Calculated properties

BaAl₂HfO₆ (space group P4/mmm), at 5 GPa
functional: optB86b-vdW
remark: doubtful
hole mass (harmonic mean over directions): 1.868 m_e

Pb₂ZrTiO₆ (space group Pmm2)
functional: RPBE
remark: doubtful
hole mass (harmonic mean over directions): 0.535 m_e

PbFe2ZrO6 (space group R3), +1% uniaxial strain along [0001]
functional: PBE
remark: doubtful
hole mass (harmonic mean over directions): 1.786 m_e

B3Sb2As (space group Imm2), +1.5% biaxial strain in the (001) plane
functional: TASK
hole mass (harmonic mean over directions): 0.182 m_e

Cu4In3ScO8 (space group C2/m)
functional: LDA
remark: doubtful
hole mass (harmonic mean over directions): 3.930 m_e

Mg₂TiGeO₆ (space group R3), -1% uniaxial strain along [0001]
functional: LDA
remark: doubtful
hole mass (harmonic mean over directions): 1.549 m_e

Mg₂Zn₃S₄Se (space group R3m)
functional: LDA
hole mass (harmonic mean over directions): 0.388 m_e

Li₂HfWO₆ (space group R3), +3.6% uniaxial strain along [0001], other dimensions held
functional: PBE
hole mass (harmonic mean over directions): 1.987 m_e
energy relative to the unstrained cell: 9.921 meV/atom
uniaxial stress, positive in tension: 8.350 GPa

In₆GaAlN₈ (space group Pm), at 9 GPa
functional: PBE
remark: doubtful: the gap is so narrow that the bands may be inverted
hole mass (harmonic mean over directions): 0.108 m_e

Mg₂CdZn₂S₅ (space group R3m)
functional: PBEsol
hole mass (harmonic mean over directions): 0.564 m_e

Zn₃S₂Se (space group P3m1), -2.4% biaxial strain in the (11-20) plane
functional: PBE
hole mass (harmonic mean over directions): 0.336 m_e
energy relative to the unstrained cell: 10.24 meV/atom
mean in-plane stress, positive in tension: -3.114 GPa

tetragonal SrSnO3 (space group I4/mcm)
functional: PBEsol
remark: doubtful
hole mass (harmonic mean over directions): 1.905 m_e